trigonal SrPbCu2Sb2 [P-3m1, trigonal] by PET-OMat-S (machine-learned potential) => elastic constant C44 26.57 GPa, Poisson's ratio (Hill average) 0.269, longitudinal speed of sound in a polycrystal 3.458 km/s, transverse speed of sound in a polycrystal 1.942 km/s, elastic Debye temperature 217.7 K
tetragonal MoNi6In [P4/mmm, tetragonal] by PET-OMat-S (machine-learned potential) => elastic constant C44 94.54 GPa, Poisson's ratio (Hill average) 0.314, longitudinal speed of sound in a polycrystal 5.516 km/s, transverse speed of sound in a polycrystal 2.873 km/s, elastic Debye temperature 413.5 K
hexagonal NbIrZn [P-6m2, hexagonal] by PET-MAD-S 1.6 (machine-learned potential) => elastic constant C44 22.67 GPa, Poisson's ratio (Hill average) 0.366, longitudinal speed of sound in a polycrystal 4.632 km/s, transverse speed of sound in a polycrystal 2.131 km/s, elastic Debye temperature 288.5 K
tetragonal Cu3Hg2In3Te8 [P-4, tetragonal] by DFT (PBEsol) => elastic constant C44 25.11 GPa, Poisson's ratio (Hill average) 0.332, longitudinal speed of sound in a polycrystal 3.317 km/s, transverse speed of sound in a polycrystal 1.663 km/s, elastic Debye temperature 177.2 K